Calculated properties

Formula; System; Method; Remark; Electron impact energy at maximum σ_ion [eV]
gaseous SbClBr; name: bromochloroantimony; binary-encounter-Bethe (BEB) theory on G0W0 levels//ωB97X-D3(BJ); not checked against measurements; 58
gaseous AlMe2(NMe2); name: (dimethylamido)dimethylaluminium; binary-encounter-Bethe (BEB) theory on G0W0 levels//ωB97X-D3(BJ); not checked against measurements; 70
gaseous BaCl2; name: barium dichloride; binary-encounter-Bethe (BEB) theory on G0W0 levels//ωB97X-D3(BJ); "not checked against measurements; too low, as an outer core shell is left out"; 56
gaseous GaH2(OEt); name: ethoxodihydridogallium; binary-encounter-Bethe (BEB) theory on G0W0 levels//ωB97X-D3(BJ); not checked against measurements; 79
gaseous PhNMe2; name: N,N-dimethylaniline; binary-encounter-Bethe (BEB) theory on G0W0 levels//ωB97X-D3(BJ); not checked against measurements; 72
gaseous GaCl3(PH3); name: trichloro(phosphine)gallium; binary-encounter-Bethe (BEB) theory on G0W0 levels//ωB97X-D3(BJ); not checked against measurements; 68
gaseous ZnCl(OPh); name: chloro(phenoxo)zinc; binary-encounter-Bethe (BEB) theory on G0W0 levels//ωB97X-D3(BJ); not checked against measurements; 78
gaseous GaCl3(NHMe2); name: trichloro(dimethylamine)gallium; binary-encounter-Bethe (BEB) theory on G0W0 levels//ωB97X-D3(BJ); not checked against measurements; 73
gaseous NF2Br; name: bromodifluoroamine; binary-encounter-Bethe (BEB) theory on G0W0 levels//ωB97X-D3(BJ); not checked against measurements; 91
gaseous Se(NHMe)(NEtMe); name: (ethylmethylamido)(methylamido)selenium; binary-encounter-Bethe (BEB) theory on G0W0 levels//ωB97X-D3(BJ); not checked against measurements; 70
gaseous Sn(O2CH); name: (formato)tin; binary-encounter-Bethe (BEB) theory on G0W0 levels//ωB97X-D3(BJ); not checked against measurements; 70
gaseous InCl2(NMe3); name: dichloro(trimethylamine)indium; binary-encounter-Bethe (BEB) theory on G0W0 levels//ωB97X-D3(BJ); not checked against measurements; 72
gaseous Ge(OH)(hfac); name: (hexafluoroacetylacetonato)(hydroxo)germanium; binary-encounter-Bethe (BEB) theory on G0W0 levels//ωB97X-D3(BJ); not checked against measurements; 100
gaseous Si(NEtMe)(OMe)2; name: (ethylmethylamido)dimethoxosilicon; binary-encounter-Bethe (BEB) theory on G0W0 levels//ωB97X-D3(BJ); not checked against measurements; 76
gaseous [GaH3]2; name: gallium trihydride dimer; binary-encounter-Bethe (BEB) theory on G0W0 levels//ωB97X-D3(BJ); not checked against measurements; 72
gaseous PHF; name: fluorohydridophosphorus; binary-encounter-Bethe (BEB) theory on G0W0 levels//ωB97X-D3(BJ); not checked against measurements; 79
gaseous AlH3(SMe2); name: (dimethyl sulfide)trihydridoaluminium; binary-encounter-Bethe (BEB) theory on G0W0 levels//ωB97X-D3(BJ); not checked against measurements; 63
gaseous AlMe(nBu); name: butyl(methyl)aluminium; binary-encounter-Bethe (BEB) theory on G0W0 levels//ωB97X-D3(BJ); not checked against measurements; 66
gaseous GeMeF3; name: trifluoro(methyl)germane; binary-encounter-Bethe (BEB) theory on G0W0 levels//ωB97X-D3(BJ); not checked against measurements; 100
gaseous CCl2Br2; name: dibromodichloromethane; binary-encounter-Bethe (BEB) theory on G0W0 levels//ωB97X-D3(BJ); not checked against measurements; 66
gaseous CF3; name: trifluoromethyl radical; binary-encounter-Bethe (BEB) theory on G0W0 levels//ωB97X-D3(BJ); not checked against measurements; 118
gaseous GeMe3(NiPr2); name: (diisopropylamino)trimethylgermane; binary-encounter-Bethe (BEB) theory on G0W0 levels//ωB97X-D3(BJ); not checked against measurements; 70
gaseous Ga(C5Me5)Me2; name: dimethyl(pentamethylcyclopentadienyl)gallium; binary-encounter-Bethe (BEB) theory on G0W0 levels//ωB97X-D3(BJ); not checked against measurements; 70
gaseous AsH2(hmds); name: (bis(trimethylsilyl)amino)arsine; binary-encounter-Bethe (BEB) theory on G0W0 levels//ωB97X-D3(BJ); not checked against measurements; 67
gaseous GaCl2(hfac); name: dichloro(hexafluoroacetylacetonato)gallium; binary-encounter-Bethe (BEB) theory on G0W0 levels//ωB97X-D3(BJ); not checked against measurements; 98
gaseous GaCl3(OH2); name: aquatrichlorogallium; binary-encounter-Bethe (BEB) theory on G0W0 levels//ωB97X-D3(BJ); not checked against measurements; 74
gaseous C3F6; name: hexafluoropropene; binary-encounter-Bethe (BEB) theory on G0W0 levels//ωB97X-D3(BJ); not checked against measurements; 116
gaseous C2H5F; name: fluoroethane; binary-encounter-Bethe (BEB) theory on G0W0 levels//ωB97X-D3(BJ); not checked against measurements; 89
gaseous MgCl(OtBu); name: (tert-butoxo)chloromagnesium; binary-encounter-Bethe (BEB) theory on G0W0 levels//ωB97X-D3(BJ); not checked against measurements; 72
gaseous BF3(OH2); name: aquatrifluoroboron; binary-encounter-Bethe (BEB) theory on G0W0 levels//ωB97X-D3(BJ); not checked against measurements; 112
gaseous GaHI2; name: hydridodiiodogallium; binary-encounter-Bethe (BEB) theory on G0W0 levels//ωB97X-D3(BJ); not checked against measurements; 56
gaseous NCO; name: the neutral radical of the isocyanato ligand; binary-encounter-Bethe (BEB) theory on G0W0 levels//ωB97X-D3(BJ); not checked against measurements; 94